ThPtSi (space group I41md) | phonons alone in r2SCAN, at 300 K | mean free path of electrons at 300 K in r2SCAN 2.0 nm
Ba3Ge2C6H3 (space group R3m) | phonons alone in r2SCAN, at 300 K | mean free path of electrons at 300 K in r2SCAN 24.0 nm
CeOsPN (space group P4/nmm) | phonons alone in r2SCAN, at 300 K | mean free path of electrons at 300 K in r2SCAN 9.7 nm
ZrTi3As2 (space group I4mm) | phonons alone in r2SCAN, at 300 K | mean free path of electrons at 300 K in r2SCAN 7.4 nm
LuPtSn (space group F-43m) | phonons alone in r2SCAN, at 300 K | mean free path of electrons at 300 K in r2SCAN 4.7 nm
LiRh2Al (space group Fm-3m) | phonons alone in r2SCAN, at 300 K | mean free path of electrons at 300 K in r2SCAN 14.2 nm
SrNi2B2N (space group I4/mmm) | phonons alone in r2SCAN, at 300 K | mean free path of electrons at 300 K in r2SCAN 4.2 nm
CsCl-type LuCd (space group Pm-3m) | phonons alone in r2SCAN, at 300 K | mean free path of electrons at 300 K in r2SCAN 8.0 nm